At the DFT-r2SCAN level, Zr2TeS (Pmc21) shows an average distance from S to its 6 nearest neighbors of 2.809 Å.

According to DFT-r2SCAN, Sn2Pb2SeS2Te (Pmmm) has an average distance from S to its 6 nearest neighbors of 3.049 Å.